Computed values

PBEsol on HSE06 geometries predicts that As on Si's site next to Zn on Si's site in diamond cubic Si (space group Fd-3m) (charge 0, spin 1/2, about Cs symmetry, nucleus: Si with 4 Si at 2.36 to 2.37 Å, 3.83 Å from the atom with the most spin, mean of 2 alike) (remark: the isotropic part lacks core polarization) has a Si-29 contact hyperfine constant of -9.30 MHz and a silicon-29 dipolar hyperfine coupling constant (A∥ − A$_{iso}$)/2 of -3.59 MHz.